First-principles data

Within r2SCAN+rVV10, CaF2(111) (Fm-3m) on NiSi2(111) (Fm-3m) (remark: this method missed its lab check) is found to have a static permittivity of the film's bulk crystal along the normal of 7.05 and an electronic permittivity of the film's bulk crystal along the normal of 2.20.
Pmc21 ScAlN2(110) on Im-3m Mo(110) was studied in r2SCAN+rVV10 (remark: this method missed its lab check), where its static permittivity of the film's bulk crystal along the normal equals 10.3 and its electronic permittivity of the film's bulk crystal along the normal equals 5.37.
Within r2SCAN+rVV10, Cmc21 Si2N2O(110) on Fm-3m Cu(100) (remark: this method missed its lab check) is found to have a static permittivity of the film's bulk crystal along the normal of 5.92 and an electronic permittivity of the film's bulk crystal along the normal of 3.20.
R-3c Al2O3(0001) on Fm-3m Pt(111), which rearranged was studied in r2SCAN+rVV10 (remark: this method missed its lab check), where its static permittivity of the film's bulk crystal along the normal equals 11.2 and its electronic permittivity of the film's bulk crystal along the normal equals 3.08.
Within r2SCAN+rVV10, Cmc21 Si2N2O(110) on Pnma NiSi(001) (remark: this method missed its lab check) is found to have a static permittivity of the film's bulk crystal along the normal of 5.92 and an electronic permittivity of the film's bulk crystal along the normal of 3.20.
Within r2SCAN+rVV10, Fd-3m ZnGa2O4(100) on Fm-3m Rh(100) (remark: this method missed its lab check) is found to have a static permittivity of the film's bulk crystal along the normal of 10.5 and an electronic permittivity of the film's bulk crystal along the normal of 3.87.
Within r2SCAN+rVV10, La2Hf2O7(110) (Fd-3m) on Ag(111) (Fm-3m) (remark: this method missed its lab check) is found to have a static permittivity of the film's bulk crystal along the normal of 24.9 and an electronic permittivity of the film's bulk crystal along the normal of 4.33.
LaOCl(001) (P4/nmm) on Fe(100) (Im-3m) was studied in r2SCAN+rVV10 (remark: this method missed its lab check), where its static permittivity of the film's bulk crystal along the normal equals 10.5 and its electronic permittivity of the film's bulk crystal along the normal equals 3.95.
Within r2SCAN+rVV10, Zr3GeO8(101) (I-42m) on Ag(111) (Fm-3m) (remark: this method missed its lab check) is found to have a static permittivity of the film's bulk crystal along the normal of 24.4 and an electronic permittivity of the film's bulk crystal along the normal of 4.86.
LaAlO3(110) (Pm-3m) (distorted by relaxation) on IrO2(100) (P4_2/mnm) was studied in r2SCAN+rVV10 (remark: this method missed its lab check), where its static permittivity of the film's bulk crystal along the normal equals 29.5 and its electronic permittivity of the film's bulk crystal along the normal equals 4.48.
Fm-3m SrF2(110) on monolayer WSe2 was studied in r2SCAN+rVV10 (remark: this method missed its lab check), where its static permittivity of the film's bulk crystal along the normal equals 6.49 and its electronic permittivity of the film's bulk crystal along the normal equals 2.18.
Within r2SCAN+rVV10, SrF2(110) (Fm-3m) on Nb(110) (Im-3m) (remark: this method missed its lab check) is found to have a static permittivity of the film's bulk crystal along the normal of 6.49 and an electronic permittivity of the film's bulk crystal along the normal of 2.18.
Within r2SCAN+rVV10, Lu2O3(110) (Ia-3) on Ag(110) (Fm-3m) (remark: this method missed its lab check) is found to have a static permittivity of the film's bulk crystal along the normal of 11.8 and an electronic permittivity of the film's bulk crystal along the normal of 3.94.
Within r2SCAN+rVV10, SrF2(111) (Fm-3m) on TiN(100) (Fm-3m) (remark: this method missed its lab check) is found to have a static permittivity of the film's bulk crystal along the normal of 6.49 and an electronic permittivity of the film's bulk crystal along the normal of 2.18.
La2O3(0001) (P-3m1) on Fe(111) (Im-3m) was studied in r2SCAN+rVV10 (remark: this method missed its lab check), where its static permittivity of the film's bulk crystal along the normal equals 24.9 and its electronic permittivity of the film's bulk crystal along the normal equals 4.42.
Within r2SCAN+rVV10, Fm-3m SrF2(111) on monolayer SnS2 (remark: this method missed its lab check) is found to have a static permittivity of the film's bulk crystal along the normal of 6.49 and an electronic permittivity of the film's bulk crystal along the normal of 2.18.